A neutral Cu-on-Al antisite in TiCuAl (P-6m2) (36-atom cell, from the pure elements) was studied in SOGGA11 (remark: doubtful: it includes the strain energy of another functional's geometry), where its defect formation enthalpy ΔH_f equals 0.90 eV.
Within SOGGA, a neutral Ni-on-Mg antisite (6-fold site) in Mg₃Ni₄P₄ (C2/m, monoclinic) (33-atom cell) is found to have a DOS near E_F (about ±0.4 eV) of 0.439 states/eV per atom.
Within BEEF-vdW, Mg substituting for Mo in Mo₂C (P-31m, trigonal) (1 in 18) is found to have a DOS near E_F (about ±0.4 eV) of 0.592 states/eV per atom.
The (11-20) surface plane of ordered CaCuP₀.₅As₀.₅ (P-6m2, hexagonal) (6.1 Å film) was studied in BEEF-vdW, where its specific surface energy equals 1.05 J/m^2.
Within PBEsol, ScSi (P21/m) is found to have a V/N of 17.7 Å3/atom.
Within MEAM (force field), VPd₇ (I4/mmm, tetragonal) is found to have a C44 of 80.97 GPa, a ν_VRH of 0.374, a longitudinal sound speed in the polycrystalline material of 5.014 km s⁻¹, an isotropic aggregate V_S of 2.246 km s⁻¹ and a Debye characteristic temperature from elastic data of 308.6 K.
A neutral O interstitial in Lu2ScAlO6 (R3) (40-atom cell) was studied in r²SCAN, where its calculated largest eigenvalue gap in the neighborhood of the Fermi level equals 4.158 eV and its calculated electronic gap between occupied and empty levels equals 4.158 eV.
Within r²SCAN, the (101) surface plane of Ta₃B₂ (P4/mbm, tetragonal) (4.3 Å film) is found to have an avg. NN distance r_NN of 2.134 Å, a distance between the top and bottom atomic planes of the slab of 3.459 Å and a shortest nearest-neighbor distance of 1.805 Å.